DFT results

| compound | system | theory | remark | reaction energy relative to isolated adsorbed species, without coadsorbate interactions [eV] |
|---|---|---|---|---|
| splitting of surface-bound C2H2 into 2 surface-bound CH fragments on ruthenium(0001) with a pre-existing oxygen coverage of 3.9 atoms per nm² | slab area 1.02 × 10⁻¹⁴ cm² per cell | rev-vdW-DF2 | not checked against measurements | 0.04 |